DFT results

optB88-vdW on rev-vdW-DF2 geometries gives an ordered monolayer of the thiol C18H38S (R-SH → RS* + ½ H2, R = octadecyl) on clean Al(111) (coverage 4.84 molecules nm⁻², 1 per surface cell) (remark: not checked against measurements; a thicker slab binds a little more weakly) a ΔE_rxn per molecule (vs uncoated surface + gas, negative if favourable) of -3.25 eV.
optB88-vdW on rev-vdW-DF2 geometries gives an ordered monolayer of the phosphonic acid C6H2F5O3P (R-PO(OH)2 → RPO3H* + H*, R = pentafluorophenyl, H* on a surface anion) on pristine m-HfO2(-111) (coverage 3.44 molecules nm⁻², 3 per surface cell) (remark: not checked against measurements) a ΔE_rxn per molecule (vs uncoated surface + gas, negative if favourable) of -3.80 eV.
optB88-vdW on rev-vdW-DF2 geometries gives an ordered monolayer of the amine C10H6F17N (R-NH2 → RNH2*, R = 1H,1H,2H,2H-perfluorodecyl) on bare Ni(111) (3.21 molecules per nm², 1 per cell) (remark: not checked against measurements) a ΔE_rxn per molecule (vs uncoated surface + gas, negative if favourable) of -2.22 eV.
optB88-vdW on rev-vdW-DF2 geometries predicts that an ordered monolayer of the silanetriol C4H12O3Si (O-H* + R-Si(OH)3 → O-Si(OH)2R* + H2O, R = butyl) on 4H-SiC(0001), with one OH on each top Si atom (coverage 4.88 molecules nm⁻², 2 per surface cell) (remark: not checked against measurements; on the hexagonally stacked one of this polytype's two terraces; the silanes aren't cross-linked) has a ΔE_rxn per molecule (vs uncoated surface + gas, negative if favourable) of -0.32 eV.
optB88-vdW on rev-vdW-DF2 geometries predicts that an ordered monolayer of the carboxylic acid C12H25NO2 (R-COOH → RCOO* + ½ H2, R = 11-aminoundecyl) on clean Au(111) (coverage 5.49 molecules nm⁻², 2 per surface cell) (remark: not checked against measurements; without the herringbone reconstruction) has a ΔE_rxn per molecule (vs uncoated surface + gas, negative if favourable) of -1.30 eV.
rev-vdW-DF2 predicts that an ordered monolayer of the carboxylic acid C13H26O2 (R-COOH → RCOO* + H*, R = dodecyl, H* on a surface anion) on bare (110) surface of RuO2 (coverage 5.1 molecules nm⁻², 2 per surface cell) (remark: not checked against measurements; r2SCAN+rVV10's magnetism here may be an artefact; not every molecule is bonded to the surface; protons moved, so the layer isn't quite the equation's product; without spin, though the layer may be magnetic) has a ΔE_rxn per molecule (vs uncoated surface + gas, negative if favourable) of -2.74 eV and a reaction energy per unit area relative to the uncoated surface and gas-phase molecules (negative = favorable) of -14.0 eV/nm².
optB88-vdW on rev-vdW-DF2 geometries gives an ordered monolayer of the carboxylic acid C12H24O2 (R-COOH → RCOO* + H*, R = undecyl, H* on a surface anion) on pristine (110) surface of rutile TiO2 (coverage 3.49 molecules nm⁻², 2 per surface cell) (remark: not checked against measurements; sensitive to the slab's thickness) a ΔE_rxn per molecule (vs uncoated surface + gas, negative if favourable) of -2.89 eV.
optB88-vdW on rev-vdW-DF2 geometries predicts that an ordered monolayer of the alkyne C14H26 (R-C≡CH → RCC* + ½ H2, R = dodecyl) on clean Pt(111) (coverage 5 molecules nm⁻², 1 per surface cell) (remark: not checked against measurements) has a ΔE_rxn per molecule (vs uncoated surface + gas, negative if favourable) of -2.40 eV.
optB88-vdW on rev-vdW-DF2 geometries predicts that an ordered monolayer of the phosphonic acid C12H27O3P (R-PO(OH)2 → RPO3H* + ½ H2, R = dodecyl) on clean Ru(10-10) (coverage 4.36 molecules nm⁻², 1 per surface cell) (remark: not checked against measurements) has a ΔE_rxn per molecule (vs uncoated surface + gas, negative if favourable) of -3.86 eV.
BEEF-vdW on rev-vdW-DF2 geometries gives an ordered monolayer of the carboxylic acid C9H18O2 (R-COOH → RCOO* + ½ H2, R = octyl) on clean Cu(110) (coverage 3.72 molecules nm⁻², 1 per surface cell) (remark: not checked against measurements; a thicker slab binds a little more weakly) a ΔE_rxn per molecule (vs uncoated surface + gas, negative if favourable) of -1.47 eV.
optB88-vdW on rev-vdW-DF2 geometries predicts that an ordered monolayer of C6H6O (R-OH → RO* + H*, R = phenyl, H* on a surface anion) on bare (10-10) surface of AlN (coverage 4.32 molecules nm⁻², 2 per surface cell) (remark: not checked against measurements) has a ΔE_rxn per molecule (vs uncoated surface + gas, negative if favourable) of -3.71 eV.
BEEF-vdW on rev-vdW-DF2 geometries gives an ordered monolayer of the carboxylic acid C7H6O2 (R-COOH → RCOO* + ½ H2, R = phenyl) on bare (100) surface of ZrN (coverage 3.18 molecules nm⁻², 1 per surface cell) (remark: not checked against measurements) a ΔE_rxn per molecule (vs uncoated surface + gas, negative if favourable) of -3.01 eV and a work function of the unfunctionalized surface of 2.71 eV.